| crystal | case | functional | remark | energy of the transition state relative to the gas-phase reactant [eV] |
|---|---|---|---|---|
| conversion of one adsorbed N2H4 to 2 adsorbed NH2 species on the molybdenum (110) surface precovered by CH2CHCH2 at an areal density of 2.7 per nm² | 1.12 nm² surface supercell | rev-vdW-DF2 | this method missed its lab check on clean surfaces' barriers; any barrier to entering the layer is left out | -0.96 |
| reaction Ru(acac)3* → Ru(CH3C(O)CHC(CH2)O)(acac)2* + H* on Ru(0001) precovered with 5.0 O per nm² | 1.59 nm² cell, acac: acetylacetonate | RPBE//rev-vdW-DF2 | any barrier to entering the layer is left out | 2.13 |
| conversion of one adsorbed N2H4 to 2 adsorbed NH2 species on the rhodium (111) surface precovered by CH2CHCH2 at an areal density of 2.0 per nm² | 1.01 nm² surface supercell | optB88-vdW//rev-vdW-DF2 | the same calculation in rev-vdW-DF2 missed its lab check on clean surfaces' barriers; any barrier to entering the layer is left out | -0.91 |